{"formula": "Li2Mg3Ti6O16", "sg": "P2_1, No. 4", "xc": "Boltzmann equation in r²SCAN", "share of the lattice thermal conductivity that is tunnelling between modes at 300 K by the Boltzmann equation in r2SCAN [%]": 16.77, "ratio of the best direction's lattice thermal conductivity to the worst's at 300 K by the Boltzmann equation in r2SCAN": 1.05, "lattice thermal conductivity in its worst direction at 300 K by the Boltzmann equation in r2SCAN [W/(m K)]": 4.70, "mean width of the phonons, as a share of their frequency, at 300 K by the Boltzmann equation in r2SCAN [%]": 3.24, "mean lattice thermal conductivity in r2SCAN at 300 K [W/(m K)]": 4.81}
{"formula": "SrNd2O4", "sg": "Fd-3m, No. 227", "xc": "Boltzmann equation in r²SCAN", "share of the lattice thermal conductivity that is tunnelling between modes at 300 K by the Boltzmann equation in r2SCAN [%]": 3.51, "ratio of the best direction's lattice thermal conductivity to the worst's at 300 K by the Boltzmann equation in r2SCAN": 1.00, "lattice thermal conductivity in its worst direction at 300 K by the Boltzmann equation in r2SCAN [W/(m K)]": 10.70, "mean width of the phonons, as a share of their frequency, in r2SCAN at 300 K [%]": 2.2, "mean lattice thermal conductivity in r2SCAN at 300 K [W/(m K)]": 10.7}
{"formula": "Cu2GaAlSe4", "sg": "I-4", "xc": "Boltzmann equation in r²SCAN", "share of the lattice thermal conductivity that is tunnelling between modes at 300 K by the Boltzmann equation in r2SCAN [%]": 1.45, "ratio of the best direction's lattice thermal conductivity to the worst's at 300 K by the Boltzmann equation in r2SCAN": 1.00, "lattice thermal conductivity in its worst direction at 300 K by the Boltzmann equation in r2SCAN [W/(m K)]": 6.80, "mean width of the phonons, as a share of their frequency, at 300 K by the Boltzmann equation in r2SCAN [%]": 1.73, "mean lattice thermal conductivity in r2SCAN at 300 K [W/(m K)]": 6.81}
{"formula": "SrGaAsO", "sg": "P6_3mc, No. 186", "xc": "Boltzmann equation in r²SCAN", "share of the lattice thermal conductivity that is tunnelling between modes at 300 K by the Boltzmann equation in r2SCAN [%]": 0.66, "ratio of the best direction's lattice thermal conductivity to the worst's at 300 K by the Boltzmann equation in r2SCAN": 2.17, "lattice thermal conductivity in r2SCAN at 300 K in the worst direction [W/(m K)]": 4.92, "mean width of the phonons, as a share of their frequency, at 300 K by the Boltzmann equation in r2SCAN [%]": 0.91, "mean lattice thermal conductivity at 300 K by the Boltzmann equation in r2SCAN [W/(m K)]": 8.75}